Simulation summary

Compound; Space group; Case; Functional; Result
Cs-Na-Mg-Pb compound CsNaMgPb; Ama2; -0.75% uniaxial strain along [001]; HSE06 hybrid DFT; calculated VBM–CBM gap 0.00 eV
titanium indium silicide Ti5In4Si; P4/mmm; -; r2SCAN meta-GGA; "calculated density 6.686 g/cm³; mean NN distance 2.861 Å; lattice constant a 2.934 Å; cell parameter along the c axis 20.96 Å; average nearest-neighbor distance at the 12-coordinate Si site 2.772 Å"